With PBE, we obtain for Na4SbVAs4 (space group I222) a bulk elastic modulus of 26 GPa. Calculations on monoclinic CaCdCl₄ (space group C2/m) with PET-OMat-S+D3(BJ) (machine-learned potential) yield a bulk elastic modulus of 19 GPa. With MEAM (force field), we obtain for FeNi2 (space group I4/mmm) a bulk elastic modulus of 178 GPa. With PBE, we obtain for rhombohedral Al₄C₂Si (space group R3̄m) a bulk elastic modulus of 117 GPa. With rigid-ion Morse (force field), we obtain for rhombohedral Mg₂GeSiO₆ (space group R3) a bulk elastic modulus of 194 GPa. Calculations on α-thorium with PBEsol yield a bulk elastic modulus of 59 GPa. Experimentally, it has a bulk modulus of 57.8 GPa (single crystal, 200 K, from single-crystal elastic constants). With PBEsol, we obtain for cubic SnPb₃F₈ (space group Pm3̄m) a bulk elastic modulus of 78 GPa. Calculations on trigonal EuGaAl₂As (space group P3m1) with PBEsol yield a bulk elastic modulus of 59 GPa. Calculations on monoclinic Ga₄Te₂SeS (space group Cm) with rVV10 yield a bulk elastic modulus of 29 GPa. Calculations on bcc Fe (space group Im-3m) with PET-OMat-S (machine-learned potential) yield a bulk elastic modulus of 123 GPa. Experimentally, it has a bulk modulus of 168 GPa (bcc). With optB88-vdW, we obtain for cubic ordered Cs₀.₂₅Rb₀.₇₅H (space group Pm3̄m) a bulk elastic modulus of 13 GPa. Calculations on orthorhombic AlGa₂N₃ (space group Cmc2₁) with PBEsol yield a bulk elastic modulus of 193 GPa. With PET-MAD-S 1.6 (machine-learned potential), we obtain for monoclinic TaNbAs₂P₂ (space group Cm) a bulk elastic modulus of 127 GPa. Calculations on YThNi4B4C2 (space group Cmmm) with SevenNet-0 (machine-learned potential) yield a bulk elastic modulus of 199 GPa. Calculations on Fe3PtNi2 (space group C2/m) with EAM (force field) yield a bulk elastic modulus of 162 GPa. With PET-OMat-S (machine-learned potential), we obtain for K5AuSb2 (space group R-3m) a bulk elastic modulus of 16 GPa. With MACE-MPA-0 (machine-learned potential), we obtain for Zr2GeSi3N8 (space group C2/m) a bulk elastic modulus of 223 GPa. With PBEsol, we obtain for HfZrGeTiO8 (space group I-4) a bulk elastic modulus of 220 GPa. Calculations on orthorhombic Cu₂WS₂Se₂ (space group Cmm2) with PBE+D3(BJ) yield a bulk elastic modulus of 30 GPa. Calculations on monoclinic InGaAl₂S₆ (space group Cm) with PET-OMAD-S (machine-learned potential) yield a bulk elastic modulus of 66 GPa. With MACE-MPA-0 (machine-learned potential), we obtain for rhombohedral Al₂NP (space group R3̄m) a bulk elastic modulus of 115 GPa. Calculations on orthorhombic ordered Cd₀.₂₅Zn₀.₇₅O (space group Amm2) with MACE-MPA-0+D3(BJ) (machine-learned potential) yield a bulk elastic modulus of 108 GPa. With PBE, we obtain for cubic Ni₃Ir (space group Pm3̄m) a bulk elastic modulus of 238 GPa. Calculations on LiCa3MgB3N6 (space group R-3m) with PET-OMat-S (machine-learned potential) yield a bulk elastic modulus of 90 GPa.